corundum (Al2O3), beryllium incorporated on the aluminum sublattice (Be_Al), charge -1, atom: Al with 6 O at 1.87 to 1.95 Å, 3.1 Å from the defect by DFT (r2SCAN) => Al Bader charge q (ground state) 2.52 e, defect-induced change in the Bader charge on aluminum 0.01 e
wurtzite AlN in P63mc, As on Al's site, charge -2, atom: Al with 5 N at 1.93 to 2.08 Å, 4.6 Å from the defect by DFT (r2SCAN) => Al Bader charge q (ground state) 2.42 e, defect-induced change in the Bader charge on aluminum 0.02 e